First-principles data

r2SCAN gives trigonal ThPtAs [No. 156] a density of states at the Fermi level of 0.61 per eV per atom.
r2SCAN predicts that orthorhombic Ti4Pd3Cu4 [No. 71] has a mean net atomic charge of Ti from Bader analysis of 1.35 e, a mean net atomic charge of Pd from Bader analysis of -1.12 e and a mean net atomic charge of Cu from Bader analysis of -0.51 e.